First-principles data

Formula  Method  Net Bader charge on the adsorbate [e]  Work function change on adsorption (one adsorbate per 1.19 nm²) [eV]  Highest harmonic wavenumber of the adsorbate [cm-1]
cyclo[C(CH3)CH2CH2CHCH] surface species on iridium (100)  rev-vdW-DF2  -0.09  -0.94  3006